DFT results

crystal  symmetry  method  heat of formation [eV/atom]
zinc blende Sn0.5Si0.5  -  r2SCAN+rVV10  0.15
WSb2O6  P21/c  r2SCAN+rVV10  -1.86